ordered Hf$_{0.5}$Zr$_{0.5}$O$_2$ [Pc], complex of substitutional nitrogen on the oxygen site and substitutional strontium on the hafnium site ($\mathrm{N_{O}}$–$\mathrm{Sr_{Hf}}$), polar orthorhombic phase, Hf and Zr in alternate (001) planes, charge +2, spin 1/2, on the O site with 2 Hf and 1 Zr at a mean 2.11 Å, about C1 symmetry, nucleus: Zr with 6 O at 1.99 to 2.48 Å and 1 N at 2.23 Å, 2.23 Å from the atom with the most spin
functional: HSE
remark: the isotropic part lacks core polarization
axial ⁹¹Zr hyperfine coupling b (A∥ = a + 2b): -6.06 MHz

monoclinic ZrO2 [P21/c], Ge on Zr's site next to Ge on Zr's site, charge +1, spin 1/2, about Ci symmetry, nucleus: Zr with 7 O at 2.02 to 2.72 Å, 2.72 Å from the atom with the most spin, mean of 2 alike
functional: HSE
remark: the isotropic part lacks core polarization
axial ⁹¹Zr hyperfine coupling b (A∥ = a + 2b): -0.21 MHz

α-Al$_2$O$_3$ [R$\bar{3}$c], complex of substitutional germanium on the aluminum site and substitutional zirconium on the aluminum site ($\mathrm{Ge_{Al}}$–$\mathrm{Zr_{Al}}$), charge +1, spin 1/2, about C3 symmetry, nucleus: Zr with 6 O at 2.04 to 2.08 Å, part of the defect, 2.74 Å from the atom with the most spin
functional: r²SCAN on HSE06 geometries
remark: this charge is never the stable one; the isotropic part lacks core polarization; in a test radical the isotropic part was over 25% off the all-electron value
axial ⁹¹Zr hyperfine coupling b (A∥ = a + 2b): -1.88 MHz

zircon (ZrSiO$_4$), substitutional yttrium on the zirconium site ($\mathrm{Y_{Zr}}$), charge +1, spin 1, about C1 symmetry, nucleus: Zr with 8 O at 2.06 to 2.31 Å, 7.08 Å from the atom with the most spin
functional: HSE
remark: the isotropic part lacks core polarization
axial ⁹¹Zr hyperfine coupling b (A∥ = a + 2b): 0.27 MHz

o-HfO$_2$ [Pca2$_1$], complex of substitutional tantalum on the hafnium site and substitutional zirconium on the hafnium site ($\mathrm{Ta_{Hf}}$–$\mathrm{Zr_{Hf}}$), charge -1, spin 1, about C1 symmetry, nucleus: Zr with 7 O at 2.06 to 2.32 Å, part of the defect, 3.34 Å from the atom with the most spin
functional: r²SCAN on HSE06 geometries
remark: hardly checked against measurements for such a metal; the electron may be partly the host's own; the isotropic part lacks core polarization; in a test radical the isotropic part was over 25% off the all-electron value
axial ⁹¹Zr hyperfine coupling b (A∥ = a + 2b): -0.72 MHz